Crystal & Case & Method & Remark & E$_{sol}$(Ba) per Ba, rocksalt BaO absorbed, monoclinic ZrO$_{2}$ expelled [eV per Ba] & Vacuum-level offset of the doped film minus that of the undoped film (dopant-side face relative to the opposite face) [eV] \\
\hline
a free-standing (100) film of 6 cation layers cut from polar orthorhombic (Pca21) ZrO2 & polar axis c, 1×2 cell, bare, doped with 1 Ba for Zr and 1 O vacancy per 51 Å² cell, dopants in the second cation layer & r2SCAN on r2SCAN+rVV10 geometries & not checked against measurements; includes a lasting rearrangement of the host & 0.883 & 0.00 \\